DFT results

compound  system  method  remark  result
isolated neutral Ti–La diatomic system  spin-polarized (unrestricted), lowest state found  scalar-relativistic CCSD(T)  unlike r2SCAN's  number of spin-up minus spin-down electrons with the atoms 1.5 Å apart 1
an isolated pair of neutral Na and Cs atoms  lowest electronic state found, spin-unrestricted  scalar-relativistic r2SCAN  -  number of spin-up minus spin-down electrons with the atoms 0.6 Å apart 2; number of spin-up minus spin-down electrons with the atoms 0.7 Å apart 0.00; number of spin-up minus spin-down electrons with the atoms 0.8 Å apart 0.00; number of spin-up minus spin-down electrons with the atoms 0.9 Å apart 0.00; number of spin-up minus spin-down electrons with the atoms 1 Å apart 0.00; number of spin-up minus spin-down electrons with the atoms 1.1 Å apart 0.00
an isolated pair of neutral La and Au atoms  lowest electronic state found, spin-unrestricted  scalar-relativistic ωB97M-V  unlike r2SCAN's  number of spin-up minus spin-down electrons with the atoms 0.8 Å apart 4; number of spin-up minus spin-down electrons with the atoms 2.2 Å apart 0.00; number of spin-up minus spin-down electrons with the atoms 2.4 Å apart 0.00
isolated neutral F–Kr diatomic system  spin-polarized (unrestricted), lowest state found  scalar-relativistic r2SCAN  -  number of spin-up minus spin-down electrons with the atoms 1.6 Å apart 1; number of spin-up minus spin-down electrons with the atoms 1.8 Å apart 1; number of spin-up minus spin-down electrons with the atoms 2 Å apart 1; number of spin-up minus spin-down electrons with the atoms 2.2 Å apart 1; number of spin-up minus spin-down electrons with the atoms 2.4 Å apart 1